DFT results

Compound	Symmetry	Case	Functional	Result
alpha-cristobalite-like CO2 (100)	-	8.2 Å slab	GGA-PBE	nearest-neighbor distance averaged over all atoms 1.314 angstrom; separation of the film's two opposite outermost atomic planes 9.133 angstrom; minimum nearest-neighbour distance 1.190 angstrom
Sc8YGaN10	P2/m	-	PET-MAD-S 1.6 (machine-learned potential)	enthalpy of formation -1.96 eV per atom